Simulation summary

1. Gd₃Ag₃SiGe₂ (P6̄): GGA-PBEsol total magnetic moment per atom 2.3 μB/atom
2. Co₂Cu₅Al (R3̄m): SevenNet-l3i5 (machine-learned potential) ΔH_f 0.0 eV atom⁻¹